First-principles data

TiNiCuSi$_2$ (space group I$\bar{4}$m2, No. 119) by HISS => calculated band gap 0.00 eV
BaCoNiAs$_2$ (space group I$\bar{4}$m2, No. 119) by GGA-PBEsol => transverse speed of sound in a polycrystal 2.070 km/s, elastic Debye temperature 258.6 K